crystal, symmetry, functional, result
MnAs₂O₄, P2₁/c, r2SCAN+U+rVV10, bulk elastic modulus 32 GPa
(101̄2) Ac₅Ge₃ surface, P6₃/mcm, r2SCAN+rVV10, γ_surf 0.87 J/m^2